{"compound": "NbW2S6", "system": "sheet", "method": "r2SCAN+rVV10", "density of states within about 0.2 eV of the Fermi level [states/eV per atom]": 0.326}
{"compound": "Ga2Pb", "space_group": "P-3m1", "method": "PBEsol+D3(BJ)", "volume [Å³/atom]": 21.8}
{"compound": "CuPt-ordered Ga2PAs", "system": "+1% strain applied along the [11-20] axis", "method": "GFN1-xTB (tight binding)", "remark": "without LO-TO splitting", "highest zone-center phonon frequency [cm-1]": 303}
{"compound": "Ga3AlP3As", "space_group": "No. 8", "system": "+2.4% (001) biaxial strain", "method": "HSE06@PBE", "calculated smallest direct gap [eV]": 1.885}